First-principles data

crystal; system; theory; remark; log10 of an upper bound on the high-pressure rate constant in s⁻¹ (200 °C); log10 of an upper bound on the high-pressure rate constant in s⁻¹ (300 °C); log10 of an upper bound on the high-pressure rate constant in s⁻¹ (400 °C)
gas-phase reaction V(NtBu)(OMe)3 → V(NtBu)(OMe)2 + OMe; -; a collision-limit estimate on ωB97M-V//PBE0-D3(BJ); "not checked against measurements; unsure, as CCSD(T) disagrees"; -16.8; -10.5; -6.0
gas-phase reaction As(NHtBu)3 → As(NHtBu)2 + NHtBu; -; a collision-limit estimate on CCSD(T)//PBE0-D3(BJ); not checked against measurements; -8.6; -3.3; 0.4
gas-phase reaction YCl2(hmds) → YCl2 + hmds; hmds: bis(trimethylsilyl)amido; a collision-limit estimate on ωB97M(2)//PBE0-D3(BJ); not checked against measurements; -34.0; -24.3; -17.5
gas-phase reaction AlCl3(py) → AlCl3 + pyridine; py: pyridine; a collision-limit estimate on PBE0-D3(BJ); not checked against measurements; -1.0; 2.4; 4.7
the gas-phase reaction GeCl(OiPr)3 → Ge(OiPr)3 + Cl; -; a collision-limit estimate on ωB97M-V//PBE0-D3(BJ); not checked against measurements; -27.6; -19.7; -14.1
gas-phase reaction WCl4(NMe2)2 → WCl3(NMe2)2 + Cl; -; a collision-limit estimate on r2SCAN-D4//PBE0-D3(BJ); not checked against measurements; -13.2; -7.9; -4.2
the gas-phase reaction [In(vinyl)Cl2]2 → 2 In(vinyl)Cl2; -; a collision-limit estimate on CCSD(T)//PBE0-D3(BJ); not checked against measurements; 4.9; 7.4; 9.1
gas-phase reaction MoI → Mo + I; -; a collision-limit estimate on ωB97M-V//PBE0-D3(BJ); not checked against measurements; -13.1; -8.4; -5.0
gas-phase reaction FeI → Fe + I; -; a collision-limit estimate on ωB97M-V//PBE0-D3(BJ); "not checked against measurements; unsure, as CCSD(T) disagrees; a ground state's spin is unsure"; -8.6; -4.5; -1.7
gas-phase reaction SnCl3(StBu) → SnCl3 + StBu; -; a collision-limit estimate on ωB97M-V//PBE0-D3(BJ); not checked against measurements; -11.1; -5.7; -2.0
gas-phase reaction Si(NMe2)3(iPr-amd) → Si(NMe2)3 + iPr-amd; iPr-amd: N,N'-diisopropylacetamidinato; a collision-limit estimate on ωB97M(2)//PBE0-D3(BJ); not checked against measurements; -22.7; -14.9; -9.3
gas-phase reaction Pd(acnac)2 → Pd(acnac) + acnac; acnac: 4-methylamino-3-penten-2-onato; a collision-limit estimate on r2SCAN-D4//PBE0-D3(BJ); not checked against measurements; -18.8; -11.7; -6.6